Computed values

LiTl2YbCl6 in P21/c, monoclinic | r2SCAN+rVV10 | energy of formation -1.91 eV per atom